Computed values

Calculations on Sn_Mg (13-fold site) in hexagonal Mg-Ga compound Mg2Ga (P-62c, no. 190) (8.33% Sn doping) with MN15-L yield a N(E) within ~0.4 eV of E_F of 0.309 states/eV per atom. With hybrid DFT (HSE06), we obtain for Ga substituting for Zn in Ca2Ag5Zn2 (P4/mmm) (1 in 8) a N(E) within ~0.4 eV of E_F of 0.329 states/eV per atom.